Simulation summary

InCuSr2O3S (P4/nmm, no. 129), -0.8% biaxial strain in the (001) plane / r2SCAN meta-GGA / lowest zone-center optical phonon frequency (negative if imaginary): 18.74 cm-1
fluorite-type Al2Pt, -3.6% uniaxial strain along [001], other dimensions held / r2SCAN meta-GGA / lowest zone-center optical phonon frequency (negative if imaginary): 255.3 cm-1